Computed values

Task: estimate the r2SCAN result for orthorhombic SrFe2Nb2O9 (Aea2).
Answer: largest spin moment on one atom 4.010 μB

Q: What does PBEsol give for layered LiTiO2?
A: The density of states within about 0.2 eV of the Fermi level is 0.392 states/eV per atom and the mean Fermi velocity is 3.902 10⁵ m/s.